Computed values

B3LYP-D4/C-PCM with no outer waters predicts that [Ru(CH3O3S)(H2O)5]²⁺ in aqueous solution (octahedral, doublet, ligand bound by 1 sulfuryl O; ligand, in any protonation state: methanesulfonate) has a highest harmonic wavenumber of 3778 cm-1.
r2SCAN+rVV10//rev-vdW-DF2 predicts that the reaction Si3H8* → SiH3SiHSiH3* + H* on Si-terminated NiSi2(111) (remark: not checked against measurements) has a reaction energy (each species adsorbed separately) of -0.99 eV.
r2SCAN+rVV10//rev-vdW-DF2 predicts that BH* → B* + H* on O-precovered Mo(110) (8.0 O/nm²) (1.12 nm² cell) (remark: not checked against measurements) has a reaction energy (each species adsorbed separately) of -0.03 eV.
ωB97M-V//ωB97X-D3(BJ) gives gaseous (CF3CO)2O (name: trifluoroacetic anhydride) a change in the cation's energy on relaxing from the neutral's geometry of -0.75 eV and a change in the anion's energy on relaxing from the neutral's geometry of -0.68 eV.
r2SCAN+rVV10 gives the reaction O-H* + BCl3 → O-BCl2* + HCl on amorphous SiO2 with 4.1 OH per 100 Å² of surface (1.45 nm² cell) (remark: this method missed its lab check on barriers; one patch of a glass that a learned potential made; the slab has a lower form) an activation barrier (from the adsorbed state) of 0.30 eV and a transition-state energy (relative to the separated reactants) of -0.54 eV.
r2SCAN on HSE06 geometries gives interstitial N (N_i) in InGaZnO4 (space group P2/m) (Ga and Zn ordered in rows, charge +2, spin 1/2, about Cs symmetry, nucleus: Zn with 3 O at 1.94 to 1.96 Å, 2.99 Å from the atom with the most spin, mean of 2 alike) a quadrupole coupling eQVzz/h of ⁶⁷Zn of 36.1 MHz and a net spin on the atom (in its Voronoi cell) of 0.005 electrons.
r2SCAN+rVV10 predicts that an unsupported (101) slab of rutile GeO2 (space group P42/mnm) containing 6 cation layers (2×1 cell, with 5 H2O taken up on each face per 46 Å² cell) (remark: the same calculation in HSE06 missed its lab check; some molecules are loosely bound and turn easily; sensitive to the arrangement of H; the k-mesh can miss a band edge) has an ionisation energy (from the bulk band edge, mean of both faces) of 6.95 eV.
r2SCAN+rVV10//rev-vdW-DF2 predicts that the reaction SiI3OC(CH3)(CHC(CH3)(O))* → SiI2OC(CH3)(CHC(CH3)(O))* + I* on Si-terminated PtSi(011) (axes b < a < c) (remark: the same calculation in rev-vdW-DF2 missed its lab check; the barrier may be too low, as DFT didn't follow the whole path) has an energy of the transition state relative to the gas-phase reactant of -3.09 eV.
r2SCAN+rVV10 gives one He atom in amorphous SiO2 containing one OH for every six silicon atoms (simulated as Si36O75H6) (at one cell's bottleneck, in a ring of 7 Si and 7 O atoms, centred 2.19 Å from the nearest atom of the undisturbed glass, closest contact He to O 2.42 Å, at the transition state) (remark: the glass is a bond-switching model) a harmonic wavenumber of the guest with the glass held still (highest mode) of 410 cm-1 and a harmonic wavenumber of the guest with the glass held still (2nd highest mode) of 180 cm-1.
scalar-relativistic CCSD(T) predicts that the Na–Hf pair (neutral atoms, isolated) (lowest electronic state found, classical scattering by the repulsive part of the potential, by centre-of-mass energy) (remark: not checked against measurements; less sure, as one determinant describes the pair poorly) has a momentum-transfer cross section (at 100 eV) of 3.59 Å², a momentum-transfer cross section (at 300 eV) of 2.06 Å², a momentum-transfer cross section (at 1000 eV) of 1.07 Å² and a momentum-transfer cross section (at 3000 eV) of 0.535 Å².
r2SCAN meta-GGA gives interstitial hydrogen in amorphous Ga2O3 (charge -1, with H bonded to Ga at 1.63 Å, Ga at 1.83 Å, and 2.41 Å from the nearest O) (remark: a learned potential made the glass; this method's wavenumbers just missed their lab check) a highest harmonic wavenumber of H of 1726 cm-1 and a Bader charge of H of -0.45 e.
PBEsol ΔSCF on r2SCAN+rVV10 geometries gives a Cl atom (bonded to Al, and to Hf of the surface) of intact adsorbed AlMe2Cl on hydroxylated m-HfO2(-111) slab with 2.3 singly coordinated and 2.3 bridge-bonded OH groups per nm² of surface (coverage 0.76 per nm²) (remark: its lab check passed, but had no case like this) a core-level Cl 2p3/2 binding energy (from the vacuum level of the adsorbate-free surface, calibrated to one measured line) of 203.73 eV.
harmonic transition-state theory on RPBE//rev-vdW-DF2 gives the reaction CH3OH* → CH2OH* + H* on Rh(111) precovered with 6.0 Cl per nm² (1.01 nm² cell) a log10 of the forward rate constant in s⁻¹ (200 °C) of 3.1, a log10 of the forward rate constant in s⁻¹ (300 °C) of 4.7, a log10 of the forward rate constant in s⁻¹ (400 °C) of 5.8 and a log10 of the backward rate constant in s⁻¹ (300 °C, per site at unit coverages) of 8.5.
r2SCAN meta-GGA predicts that interstitial Ir (Ir_i) in 4H-SiC (in its lowest form at each charge) (remark: not checked against measurements) has a relaxation volume (charge +1, Fermi level at the valence band top) of 21.4 Å³, a relaxation volume (charge +1, Fermi level at the conduction band bottom) of 21.7 Å³, a slope of the formation energy with tensile biaxial strain in the (001) plane (charge +1, Fermi level at the valence band top) of -560 meV/%, a slope of the formation energy with tensile strain under uniaxial stress along [100] (charge +1, Fermi level at the valence band top, minimum over orientations) of -234 meV/% and a slope of the formation energy with tensile strain under uniaxial stress along [100] (charge +1, Fermi level at the valence band top, maximum over orientations) of -220 meV/%.
B2GP-PLYP-D3(BJ)//ωB97X-D3(BJ) predicts that the gas-phase dissociative ionization e⁻ + AlEt2 → AlEt + C2H5⁺ + 2 e⁻ (remark: not checked against measurements) has a thermochemical threshold energy at 0 K of 9.73 eV.
rev-vdW-DF2 gives the reaction Ru(cymene)(chd)(g) + 5/2 CH3OH(g) → Ru(s) + 8 C2H4(g) + 5/2 CO(g) (chd: 1,3-cyclohexadiene, cymene: p-cymene) (remark: this method missed its lab check, putting depositions too far uphill) an electronic reaction energy of 6.90 eV, a reaction free energy with each gas at 1 bar (200 °C) of 0.58 eV, a reaction free energy with each gas at 1 bar (300 °C) of -0.58 eV and a reaction free energy with each gas at 1 bar (400 °C) of -1.73 eV.
PBEsol on HSE06 geometries predicts that the model's 10 Si atoms bonded to two O and two Si in the Si in a stack of HfO2/SiO2 on Si(001) (model 2) (remark: atoms' shifts narrowly missed their lab check; one small model of the interface; the frozen core made Si's shifts 12% too large in test molecules) has a mean initial-state Si 2p binding-energy shift (relative to the mean line inside the Si) of 0.94 eV, a lowest initial-state Si 2p binding-energy shift (relative to the mean line inside the Si) of 0.68 eV and a highest initial-state Si 2p binding-energy shift (relative to the mean line inside the Si) of 1.28 eV.
ωB97X-D3(BJ) predicts that gaseous Mo(EtCp)2⁻ (doublet, anion of: bis(ethylcyclopentadienyl)molybdenum) has a shortest Mo-C distance (center to ligand) of 2.242 Å, a longest Mo-C distance (center to ligand) of 2.253 Å and a EtCp-Mo-EtCp angle of 179 degrees.
transition-state theory on rev-vdW-DF2//r2SCAN+rVV10 (no better than guessing on published processes) predicts that the initial uptake of MoO2Cl2 after the inhibitor butanoic acid (100 Pa; a layer with a one-molecule gap in each cell wherever it stays) on clean (110) surface of molybdenum in comparison with amorphous SiO2 bearing 4.1 OH per square nanometer (precursor at 10 Pa) (remark: this method missed its lab check on sticking probabilities; first steps on ideal surfaces, not a film's selectivity; one patch of a glass that a learned potential made; the slab has a lower form; this approach missed its lab check on selectivity; uptake on SiO2 may be too low) has a log10 of the uptake rate on Mo(110) over that on SiO2 (250 °C) of 3.6.
PBEsol (partly with r2SCAN force constants) + T-matrix predicts that a Hf atom occupying an Al lattice site (HfAl) in AlAs (charge +1) (remark: not checked against measurements; the defect's scattering is probably a little low; a weak resonance can come from the cell's size) has a resonant phonon-scattering frequency of 1.6 THz.
ωB97M-V//ωB97X-D3(BJ) gives the gas-phase dissociation RuMe(CO)⁺ → RuMe⁺ + CO (remark: not checked against measurements; a ground state's spin is unsure) a dissociation energy at 0 K of 1.95 eV.
r2SCAN+rVV10 predicts that a single Ru adatom on Ta(110) with Pd in a quarter of its top layer (remark: the added element's arrangement is assumed) has a distance to the nearest Ta atom (at its lowest site) of 2.41 Å, a height above the clean surface's outermost atom (at its lowest site) of 1.69 Å, a Bader charge (at its lowest site) of -0.88 e and a magnitude of its Hirshfeld spin moment (at its lowest site) of 0.00 μB.
PBEsol on r2SCAN geometries gives interstitial Mn in Mo2N (space group I41/amd) (remark: not checked against measurements; the host's order may not be its lowest; the perfect host can distort, which makes this less sure; a lower, rearranged form of the interstitial may be missing) a solution energy (against bulk Mn) of 4.04 eV.
HSE06 (relaxed in HSE06) predicts that interstitial O in amorphous In2O3 (at a site where it rests at charge 0 as a peroxide ion, with O bonded to In at 2.21 Å, In at 2.45 Å, In at 2.57 Å, and O bonded to In at 2.18 Å, In at 2.23 Å) (remark: a learned potential made the glass; not checked against measurements, and a related check on crystals missed; one site in one model; a lower form of another sort isn't counted; the glass itself moved as HSE06 relaxed it) has a transition level below conduction band (0/-1) of -0.14 eV, a transition level below conduction band (-1/-2) of 1.09 eV, a transition level above valence band (0/-1) of 2.24 eV and a transition level above valence band (-1/-2) of 1.01 eV.